CsCl-type IrAl(110) / Si-terminated fluorite NiSi2(111) junction, listed from the bottom up, strained by up to 1.6%, each crystal's close-packed rows turned from the last one's by 9°
functional: r²SCAN
remark: an idealized interface
interlayer spacing (between the lower IrAl and the upper NiSi2): 2.11 Å
minimum Al–Si separation between the underlying IrAl and the overlying NiSi$_{2}$: 2.41 angstrom
minimum Al–Ni separation between the underlying IrAl and the overlying NiSi$_{2}$: 2.80 angstrom
minimum Ir–Si separation between the underlying IrAl and the overlying NiSi$_{2}$: 2.32 angstrom
minimum Ir–Ni separation between the underlying IrAl and the overlying NiSi$_{2}$: 2.80 angstrom

gaseous SF4, name: sulfur tetrafluoride
functional: PBE0-D3(BJ)//ωB97X-D3(BJ)
adiabatic ionisation potential (AIP): 11.55 eV

low-density amorphous InGaZnO$_{4}$ (5.53 g/cm³), In atom (bonded to 5 O; 3.67 Å from the defect) at an O vacancy (charge 0; the missing O was bonded to 2 In and 1 Ga; nearest metals Ga at 1.2 Å, In at 1.8 Å, In at 2.6 Å, Ga at 3.3 Å and Zn at 3.6 Å)
functional: r²SCAN
remark: not checked against measurements; a learned potential made the glass; with the core hole its sign may differ
initial-state In 1s core-level shift (CLS) from the mean In binding energy in the defect-free film: -0.01 eV
initial-state ΔBE(In 1s) vs. the same atom without the defect: 0.03 eV

AlI(ad) + H(ad) → Al(ad) + HI(ad) on Al/Sc-terminated Al$_{3}$Sc(111)
functional: rev-vdW-DF2
remark: this method missed its lab check; only an estimate, as no saddle converged
transition-state energy relative to the separately adsorbed reactants: 2.21 eV

a 4-layer stack of MoSe2 in AbA CaC AbA BaB stacking, sites lettered from the bottom, anions in capitals
functional: r2SCAN+rVV10
remark: not checked against measurements
average electrostatic potential at the atoms of layer 2 relative to those of layer 1 (layers numbered from the bottom): 53.7 mV
Δn$_{e}$ transferred upwards from layer 1 to layer 2: -1.56 ×10¹² cm⁻²
average electrostatic potential at the atoms of layer 3 relative to those of layer 2 (layers numbered from the bottom): -47.3 mV
Δn$_{e}$ transferred upwards from layer 2 to layer 3: 1.53 ×10¹² cm⁻²
average electrostatic potential at the atoms of layer 4 relative to those of layer 3 (layers numbered from the bottom): -8.7 mV
Δn$_{e}$ transferred upwards from layer 3 to layer 4: 0.08 ×10¹² cm⁻²

the gas-phase dissociative electron attachment e⁻ + Mo(PF3) → Mo + PF3⁻
functional: ωB97M-V//ωB97X-D3(BJ)
remark: not checked against measurements; a ground state's spin is unsure
thermochemical threshold E$_{th}$(0 K): 0.41 eV

aqueous Ga–P oxidation reaction between H$_{2}$O$_{2}$ and the GaCl$_{2}$(H$_{2}$O)–PH$_{2}$ molecular cluster model of GaP, 3 extra explicit H2O, [etchant] = 1 M, multistep oxidation pathway
functional: LC-ωPBE-D3(BJ)/SMD//B3LYP-D4
remark: this method missed its lab check; B3LYP-D4 and ωB97M-V disagree, so the saddle may be misplaced; the metal has fewer neighbors than in many solids, so may react far more easily than its film; the metal may hold too few waters; ωB97M-V's barriers on metals are below measured ones
Gibbs free energy barrier at 25 °C (largest rise from the reactants or any preceding minimum): 123.9 kJ/mol
log10 of the pseudo-first-order Eyring rate constant per bond in s⁻¹ at 25 °C and 1 mol/L etchant: -8.9

an isolated pair of neutral Ge and Pt atoms, lowest electronic state found, spin-unrestricted
functional: scalar-relativistic r2SCAN
⟨S²⟩ at 0.8 Å: 2.01
⟨S²⟩ at 0.9 Å: 2.01
⟨S²⟩ at 1 Å: 2.01
⟨S²⟩ at 1.1 Å: 2.01
⟨S²⟩ at 1.2 Å: 0.00
⟨S²⟩ at 1.3 Å: 0.00

near-interface Sn_Ga plus H in an a-Al$_{2}$O$_{3}$/a-InGaZnO$_{4}$ stack, 0.6 Å deep in a-InGaZnO$_{4}$, measured from interface 1
functional: HSE06
remark: one site in one model; includes a wider rearrangement of the stack; not checked against measurements
binding energy of H relative to a free H atom (positive if bound), charge state +1 before and after binding: 1.73 eV

breaking of the silicon-silicon bond in SiF$_{3}$-SiH$_{3}$ (a molecular model of silicon) by liquid water, model with 3 extra explicit waters, reacting associatively in pure water
functional: DLPNO-CCSD(T)/CBS//B3LYP-D4 plus ωB97M-V/SMD solvation
remark: this method missed its lab check; the change with temperature is unreliable
common logarithm of the transition-state theory (TST) rate per bond per second in pure water at 80 °C: -5.5
common logarithm of the transition-state theory (TST) rate per bond per second in pure water at 160 °C: -3.6

reaction 3/2 RuSi(s) + Ru(dmbd)(CO)3(g) → 3/2 SiO2(s) + 5/2 Ru(s) + 13/2 C(s) + 5/2 CH4(g), dmbd: 2,3-dimethylbutadiene
functional: rev-vdW-DF2
remark: this method missed its lab check, putting depositions too far uphill
ΔE$_{el}$ for the reaction: -8.80 eV
reaction Gibbs energy at 200 °C with all gaseous species at partial pressures of 1 bar: -8.98 eV
reaction Gibbs energy at 300 °C with all gaseous species at partial pressures of 1 bar: -9.01 eV
reaction Gibbs energy at 400 °C with all gaseous species at partial pressures of 1 bar: -9.02 eV

HfCp(NMe2)3 adsorbed on Mo(110), with half a layer of O in threefold hollows (2×1), coverage 0.89 per nm², intact
functional: vdW-DF2
remark: at best metastable, as a reacted form is lower in r2SCAN+rVV10
shortest Hf-O bond length between adsorbate and surface: 2.23 angstrom

a-InGaO (In:Ga = 2:1), Ga atom (bonded to 4 O at 1.84 to 1.91 Å), non-defective cell, melt-quench realization 1
functional: LAK on r2SCAN geometries
remark: such values missed their lab check; a learned potential made the glass
C_Q(⁷¹Ga): 18.2 MHz

Al(CH$_{3}$)$_{2}$F* → Al(CH$_{3}$)F* + CH$_{3}$* on Al/Rh-terminated RhAl(110)
functional: harmonic transition-state theory on optB88-vdW//rev-vdW-DF2
remark: the same calculation in rev-vdW-DF2 missed its lab check on barriers
lg(k$_{fwd}$/s⁻¹) at 200 °C: 12.5
lg(k$_{fwd}$/s⁻¹) at 300 °C: 12.5
lg(k$_{fwd}$/s⁻¹) at 400 °C: 12.6
log₁₀(k_−1/s⁻¹), reverse step, per site with θ = 1 for each reacting adsorbate, T = 300 °C: 11.0
log10 γ at 300 °C, γ = reaction probability per gas-surface collision: 0.0

tetragonal (P42/nmc) phase of HfO$_{2}$ doped with Ca on 6.25% of cation sites, with 3.12% of the O sites vacant for charge compensation, in-plane cell vectors of the polar phase's (111) plane scaled by -2% biaxial strain, own orientation of lowest energy, one special quasi-random Hf$_{30}$Ca$_{2}$O$_{62}$ cell
functional: r²SCAN
remark: not checked against measurements; the tetragonal cell is distorted, and is tetragonal only on average
shortest axis of the pseudocubic unit cell: 5.078 angstrom
middle pseudocubic lattice parameter: 5.110 angstrom
longest pseudocubic lattice constant: 5.134 angstrom

gas-phase ion-pair formation e⁻ + As(OMe) → As⁻ + OCH3⁺ (rearranged) + e⁻
functional: CCSD(T)//ωB97X-D3(BJ)
remark: not checked against measurements
thermochemical threshold E$_{th}$(0 K): 9.08 eV

an antiparallel bilayer of SnSe2 sliding from AbC AcB to AbC BaC stacking, under a vertical pressure of 2 GPa, sites lettered from the bottom, anions in capitals
functional: r2SCAN+rVV10
remark: not checked against measurements
2D elastic stiffness c$_{11}$ (single layer): 70.6 N/m
2D elastic stiffness c$_{12}$ (single layer): 17.3 N/m

Y-doped wurtzite GaN with Y on 8.33% of cation sites, (0001) film, in-plane biaxial strain -1%, a single quasi-random Ga$_{44}$Y$_{4}$N$_{48}$ configuration
functional: HSE06 on r2SCAN+rVV10 geometries
remark: this method missed its lab check
calculated VBM–CBM gap (counting any defect levels): 3.30 eV

pristine m-ZrO$_{2}$($\bar{1}$11), ordered monolayer of the sulfonic acid C12H26O3S (R-SO3H → RSO3* + H*, R = dodecyl, H* on a surface anion)
functional: r2SCAN+rVV10 on rev-vdW-DF2 geometries
remark: not checked against measurements; a small difference, which magnifies errors
reaction energy ΔE$_{r}$ per molecule inserted into the monolayer (from 2.25 to 4.51 molecules/nm², negative if downhill): -2.6 eV

a-SiO$_{2}$ with a surface OH coverage of 4.1 per nm², methoxo(methyl)bis(methylcyclopentadienyl)hafnium adsorbed on a full inhibitor layer of trimethoxy(propyl)silane (bound by Si(nPr)(OMe)3 + H* → SiC5H13O2* + CH4O; 2.8 per nm²), 1.45 nm² periodic slab model
functional: transition-state theory on ωB97M-V//r2SCAN+rVV10
remark: not checked against measurements; one patch of a glass that a learned potential made; the slab has a lower form; with estimated vibrations
log10 of the molecular desorption rate constant in s⁻¹ at 150 °C: 10.3
log10 of the molecular desorption rate constant in s⁻¹ at 250 °C: 12.0
log10 of the molecular desorption rate constant in s⁻¹ at 350 °C: 13.0

Sn adatom on free-standing monolayer GaS
functional: dielectric-dependent range-separated hybrid r2SCAN
remark: such values missed their lab check
transition level ε(2+/1+) measured from the VBM: 0.81 eV
transition level ε(2+/1+) measured down from the CBM: 3.49 eV
(+2/+1) charge transition level relative to the vacuum level: -6.53 eV
transition level ε(1+/0) measured from the VBM: 2.37 eV
transition level ε(1+/0) measured down from the CBM: 1.92 eV
(+1/0) charge transition level relative to the vacuum level: -4.97 eV

amorphous Al2O3 with 7.2 OH per nm², F atom (bonded to Ta, and to Al of the surface) of intact adsorbed TaF5, coverage 0.90 per nm²
functional: PBEsol ΔSCF on r2SCAN+rVV10 geometries
remark: its lab check passed, but had no case like this; one small patch, and a learned potential made the glass; the surface is metastable, as it has a lower form; a bond of the surface opens
F 1s XPS peak position on a binding-energy scale zeroed at the adsorbate-free surface's vacuum level and calibrated with one measured line: 690.17 eV

an isolated pair of neutral He and W atoms, lowest electronic state found, relative to the separate atoms
functional: scalar-relativistic MP2
remark: not checked against measurements
interatomic potential at 0.35 Å: 671.0 eV
interatomic potential at 0.4 Å: 474.3 eV
interatomic potential at 0.45 Å: 342.0 eV
interatomic potential at 0.5 Å: 250.8 eV

gas-phase transition structure for the formation of Si(CH$_{3}$)(OSiH$_{3}$)$_{2}$(OSi(CH$_{3}$)$_{3}$) and CH$_{3}$OH from Si(CH$_{3}$)$_{3}$(OCH$_{3}$) and Si(OH)(CH$_{3}$)(OSiH$_{3}$)$_{2}$, singlet path; second reactant: a molecular model of a silanol beside a methyl; surface modeled: a low-k organosilicate
functional: ωB97X-D3(BJ)
H···O separation in the nascent bond: 1.05 angstrom
Mayer bond order of the developing hydrogen–oxygen bond: 0.72

zinc blende SiGe, F$_{\mathrm{i}}$–Va$_{\mathrm{Si}}$ complex, atomically ordered alloy, net magnetization 1 μB/cell (q = 0), 2 μB/cell (q = -1)
functional: HSE06
remark: the same atoms are lower as another defect; the spin is unsure; such barriers missed their lab check, and real ones can be far lower
Marcus electron-capture barrier, q = 0: 0.19 eV
E$_{b}$ (Marcus), hole capture, q = -1: 0.40 eV

step NH$_{3}$* + Br* → NH$_{2}$* + HBr* on the Si-terminated (112) facet of the tetragonal phase of MoSi$_{2}$
functional: harmonic transition-state theory on RPBE//rev-vdW-DF2
remark: a lower minimum lies just before the saddle
log10 of the forward rate constant in s⁻¹ at 200 °C, per site at unit coverages: 2.0
log10 of the forward rate constant in s⁻¹ at 300 °C, per site at unit coverages: 4.1
log10 of the forward rate constant in s⁻¹ at 400 °C, per site at unit coverages: 5.5

the reaction TiI4* + SiH3* → TiI3* + SiH3I* on Si/Ti-terminated C54-TiSi2(131) (axes a < b < c)
functional: rev-vdW-DF2
remark: this method puts whole depositions too far uphill
ΔE$_{rxn}$ (species adsorbed separately): 0.52 eV

free-standing Hf$_{0.5}$Zr$_{0.5}$O$_{2}$ slab (parent phase: polar orthorhombic Pca21, orientation: (010), cation layers: 6), c as the polar axis, Hf and Zr alternating plane by plane, 1 O removed from each face of the 27 Å² slab cell with 2 F added for each one
functional: one-shot HSE06 on r2SCAN+rVV10 orbitals and geometries
remark: this method missed its lab check; the k-mesh can miss a band edge
ionisation energy I from bulk E$_{v}$ (mean of top and bottom faces): 9.66 eV

YPdSi (yttrium palladium silicide) in Pmmn, r²SCAN geometry, a < c < b setting
functional: HSE06
G/A (ballistic) across (111): 0.337 ×10¹⁵ S/m²

Ir(111)-(2×2) with 0.25 ML of O in fcc sites, C atom (bonded to O and Co; one of 6 alike) of intact adsorbed dicobalt hexacarbonyl tert-butylacetylene, surface concentration Γ = 0.98 nm⁻²
functional: PBEsol ΔSCF on r2SCAN+rVV10 geometries
remark: its lab check passed, but had no case like this; at best metastable, as a reacted form is lower
C 1s XPS peak position on a Fermi-referenced binding-energy scale calibrated with one measured line: 286.51 eV

gaseous Pd(PF3)2, name: bis(trifluorophosphine)palladium
functional: B2GP-PLYP-D3(BJ)//ωB97X-D3(BJ)
remark: not checked against measurements
ionization energy without geometry relaxation: 9.51 eV
adiabatic ionisation potential (AIP): 8.63 eV
VEA: 0.48 eV
adiabatic electron affinity: 0.78 eV
anion VDE: 1.12 eV

the reaction Ni(CH2CHCH2)(Cp)* → Ni(cyclo[CCHCHCHCH])(CH2CHCH2)* + H* on Ni-terminated δ-Ni2Si(100) (axes b < a < c)
functional: r2SCAN+rVV10//rev-vdW-DF2
remark: the same calculation in rev-vdW-DF2 missed its lab check; close to its periodic image, so may depend on the cell's size; the barrier may be too low, as DFT didn't follow the whole path
activation energy from the adsorbed reactant: 1.39 eV
E$_{a}$,app (from the gas-phase reactant): -2.17 eV